Computed values

r2SCAN run on Li₄CuSi (P4/mmm) finished: ρ_0 × λ (∥ c) = 70.54 10⁻¹⁶ Ω m²
r2SCAN run on Pd₂Ga₂Al (P3̄m1) finished: ρ_0 × λ (∥ c) = 17.07 10⁻¹⁶ Ω m²